We ran DFT-PBEsol on C5Si4Ti in R3m (uniaxially strained by +2% along [1-100]) and found that its hole mass (harmonic mean over directions) is 0.851 m_e, its energy relative to the unstrained cell is 5.087 meV/atom and its uniaxial stress, positive in tension is 7.553 GPa. When C2H4O2SSe in Pc (at 1.5 GPa) is calculated with r²SCAN+rVV10+SOC, the hole mass (harmonic mean over directions) is 1.369 m_e. We ran DFT-r2SCAN on perovskite lanthanum indate ((001) plane strained biaxially by +2.4%) and found that its hole mass (harmonic mean over directions) is 1.182 m_e, its energy relative to the unstrained cell is 10.62 meV/atom and its mean in-plane stress, positive in tension is 5.117 GPa. We ran TM on AuLaO8SSe in P3m1 (remark: doubtful) and found that its hole mass (harmonic mean over directions) is 5.367 m_e.